Simulation summary

intermetallic WCuAl (space group #151) | PBEsol | atomic volume 14.1 Å^3/atom
zirconium titanium tin selenide ZrTi₂SnSe₈ (space group #12), freestanding sheet, 2 layers | LDA (remark: doubtful: the cells may differ in a second way, such as a distortion that only some of them made, so their differences needn't come from the stated change) | DOS within ~0.2 eV of E_F 0.202 states/eV per atom
intermetallic La₃RuIn (space group #194), (10-10) surface, 13.0 Å film | PBEsol | DOS within ~0.2 eV of E_F 0.868 states/eV per atom
InGeTe₂ (space group #166), (11-20) surface, 8.5 Å film | MS-PBEl (remark: doubtful: it includes the strain energy of another functional's geometry) | γ_surf 0.18 J/m²
ordered Zr₀.₂₅Ti₀.₇₅N (space group #139) | EV93 | DOS within ~0.2 eV of E_F 0.429 states/eV per atom
Sc₂SiSe (space group #166), (11-20) surface, 7.6 Å film | vdW-DF2 | DOS within ~0.2 eV of E_F 0.389 states/eV per atom
ordered CuTe₀.₂₅Se₀.₂₅S₀.₅ (space group #1) | HSE12s (remark: doubtful: it includes the strain energy of another functional's geometry) | ΔE_mix vs. Cmc21 Cu₂TeS and Cmc21 Cu₂SeS 3.513 meV per atom
ordered Sr₀.₅Ca₀.₅Y₂O₄ (space group #216) | PBEsol | atomic volume 15.9 Å^3/atom
manganese titanium selenide Mn₂TiSe₄ (space group #8) | LDA | DOS within ~0.2 eV of E_F 0.618 states/eV per atom | spin polarization near E_F 1.68 % | largest atomic spin magnetic moment 4.424 Bohr magnetons
CoNiCu3Al5 (space group P4mm) | PET-OMat-S (machine-learned potential) (remark: without LO-TO splitting) | highest optical phonon frequency at Γ 360 cm^-1
intermetallic LaInAl (space group #157), neutral indium on the aluminum site (next to 6 In and 3 La), 27-atom cell, from the pure elements | PBEsol | formation enthalpy -0.01 eV
Nb2Fe (space group I4/mcm) | PBEsol | DOS within ~0.2 eV of E_F 1.095 states/eV per atom | G_H 56.73 GPa | Young's modulus (Voigt–Reuss–Hill average) 156.3 GPa | elastic stiffness constant C11 290.5 GPa | elastic stiffness constant C12 192.0 GPa | elastic stiffness constant C13 159.7 GPa
Pt2CuZn (space group R-3m), neutral Zn vacancy, 36-atom cell | WC | DOS within ~0.4 eV of E_F 0.467 states/eV per atom
intermetallic Sc₂PdCu₂ (space group #127) | HSE06 | DOS within ~0.2 eV of E_F 0.611 states/eV per atom
ZrTiSe2Te2 (space group Pm) | vdW-DF2 (remark: doubtful: it includes the strain energy of another functional's geometry) | formation energy -0.92 eV/atom
La438 (space group #69), aluminum-for-nickel substitution (site 1 of 2), 1 in 6 | r2SCAN (remark: doubtful: the cells may be in different spin or electronic states, so their differences needn't come from the stated change) | ΔV/V (per-atom volumes) 1.530 %
OsO₂Br₂ (space group #69) | r²SCAN+D3(BJ) (remark: doubtful: the average over energy may be far from the value at the Fermi level itself, and can even change the other way) | DOS within ~0.4 eV of E_F 0.674 states/eV per atom
Ti2TaMo2 (space group R-3m), neutral Ta-on-Ti antisite, 35-atom cell, from the pure elements | HSE06 (remark: doubtful: it includes the strain energy of another functional's geometry) | formation enthalpy -0.04 eV
intermetallic Sr₂Zn₆Ga₃, film, in (10-10) orientation,, about 13 Å thick (on the ordered crystal's own axes), with In for the outermost Ga | PBEsol | avg. NN distance r_NN 2.672 Å | height difference Δz between the highest and lowest atoms 12.51 Å | substituent–host NN distance in the slab 2.781 Å
intermetallic FePt₂Au (space group #166), (11-20) surface, 8.3 Å film | PET-OMat-S (machine-learned potential) | γ_surf 1.73 J/m²
wolframite-type MgWO4 (space group P2/c), Au substituting for Mg, 1 in 4 | vdW-DF2 (remark: doubtful: the moment doesn't fit the electron count, so bands are partly filled on this k-mesh) | total spin moment per cell 0.736 Bohr magnetons | largest atomic spin magnetic moment 0.375 Bohr magnetons
Ta2NbMo5 (space group I4/mmm), Hf substituting for Nb, 1 in 4 | PBEsol | substitutional energy 0.30 eV
Ba₂H₂O₂ClI (space group #156), selenium-for-chlorine substitution, 1 in 4 | PBEsol | total spin moment per cell 0.975 Bohr magnetons | largest atomic spin magnetic moment 0.386 Bohr magnetons
BiSbSeTe₂ (space group #160), freestanding sheet, 3 layers | rev-vdW-DF2 | avg. NN distance r_NN 3.002 Å | height difference Δz between the highest and lowest atoms 27.22 Å | average spacing between neighboring layers 9.935 Å
Ta₄CN (space group #12), (010) surface, 9.3 Å film | r2SCAN | avg. NN distance r_NN 2.121 Å | height difference between the highest and lowest nuclei in the film 7.661 Å | shortest nearest-neighbor distance 2.065 Å
intermetallic Ir₂Rh (space group #71), (001) surface, 12.1 Å film | r2SCAN | DOS within ~0.2 eV of E_F 1.309 states/eV per atom
fcc zirconium, neutral boron in an interstitial position, 27-atom cell | LDA | DOS within ~0.4 eV of E_F 1.394 states/eV per atom
ordered Si₀.₂₅Ge₀.₇₅S (space group #5) | EV93 | m_h* (harmonic average over directions) 0.370 mₑ
Co2PtNi (space group I4/mmm) | WC | DOS within ~0.2 eV of E_F 1.107 states/eV per atom | average Fermi velocity 3.073 10⁵ m/s | spin polarization near E_F -69.96 % | largest atomic spin magnetic moment 1.783 Bohr magnetons
ordered Mg₀.₄Cd₀.₆S₀.₄Se₀.₆ (space group #8), (010) surface, 8.4 Å film | PBEsol+D3(BJ) | electron affinity χ 4.05 eV
hafnium molybdenum carbide Hf₂Mo₂C₃ (space group #2), neutral carbon-site vacancy (next to 4 Hf and 2 Mo), 35-atom cell, from the pure elements | rev-vdW-DF2 (remark: doubtful: it includes the strain energy of another functional's geometry) | formation enthalpy 1.80 eV
intermetallic Ca₂RuGa (space group #160) | HSE06 | DOS within ~0.4 eV of E_F 0.544 states/eV per atom